Computed values

At the DFT-r2SCAN level, ZrRh4Zn3 [P4/mmm, #123] shows a density of states at the Fermi level of 0.34 per eV per atom.

At the DFT-r2SCAN level, Ca2PdZn3Al4 [P-4m2, #115] shows a density of states at the Fermi level of 0.40 per eV per atom.

At the DFT-r2SCAN level, Ni7InP2 [I4/mmm] shows a density of states at the Fermi level of 0.56 per eV per atom.

At the DFT-r2SCAN level, Nb2Pt [P42/mnm] shows a density of states at the Fermi level of 0.93 per eV per atom.

According to DFT-r2SCAN, CaNi2Cu10 [Fmmm, #69] has a density of states at the Fermi level of 0.39 per eV per atom.

According to DFT-r2SCAN, NiPd4 [R-3m] has a density of states at the Fermi level of 0.79 per eV per atom.

According to DFT-r2SCAN, Ti5GaTe2 [I4/mcm] has a density of states at the Fermi level of 0.85 per eV per atom.

At the DFT-r2SCAN level, Y2Ag3Al5 [Ibam, #72] shows a density of states at the Fermi level of 0.35 per eV per atom.